Simulation summary

[PBEsol on HSE06 geometries] Si-I, Te–vacancy pair (Te(Si)–v(Si)), charge -1, spin 1/2, about Cs symmetry, nucleus: Si with 3 Si at 2.36 to 2.40 Å, with the most spin, mean of 2 alike: site spin magnetisation (Voronoi-cell integration) = 0.184 electrons